Computed values

DFT-PBE gives the (11$\bar{2}$0) surface plane of AsIn$_3$PSb [P3m1] (6.5 Å film) an ionization energy of 4.91 eV.